Simulation summary

Ga5AlN6 in Cm, no. 8; RPBE; effective mass of electrons 0.18 m₀